Mo1 N3 Nb1 Zr1 (space group No. 164) by PBEsol => lowest optical phonon at the zone centre (negative if imaginary) 71.25 cm⁻¹, resistivity from phonons at 300 K (in the basal plane) 48.20 μΩ cm, resistivity from phonons at 300 K (along c) 92.66 μΩ cm, electron-phonon coupling constant λ 0.879, electrons' mean free path at 300 K 2.662 nm
BaHOBr (space group P63mc) by vdW-DF2 => lowest optical phonon at the zone centre (negative if imaginary) 16.83 cm⁻¹
Pb1 Si1 Sn3 (space group No. 160) by PBEsol => lowest optical phonon at the zone centre (negative if imaginary) 19.82 cm⁻¹
Mg1 S1 (space group No. 136) by PBEsol => lowest optical phonon at the zone centre (negative if imaginary) 40.23 cm⁻¹, mean lattice thermal conductivity at 300 K 14.34 W/(m K), lattice thermal conductivity across the c axis at 300 K 12.94 W/(m K), lattice thermal conductivity along the c axis at 300 K 17.15 W/(m K), mean lattice thermal conductivity at 300 K with a single isotope of each element 14.72 W/(m K)
Hg1 Mg6 O7 (space group No. 166) by PBEsol (remark: doubtful: two programs disagree under PBEsol) => lowest optical phonon at the zone centre (negative if imaginary) 14.94 cm⁻¹
Ca3CoC4 (space group C2/m), +1% biaxial strain in the (100) plane by PBEsol => lowest optical phonon at the zone centre (negative if imaginary) 74.26 cm⁻¹
Ge1 Li2 Te4 Zn1 (space group No. 121) by r²SCAN => lowest optical phonon at the zone centre (negative if imaginary) 52.12 cm⁻¹
Cd1 Cl3 Cs2 I1 (space group No. 107) by LDA => lowest optical phonon at the zone centre (negative if imaginary) 36.70 cm⁻¹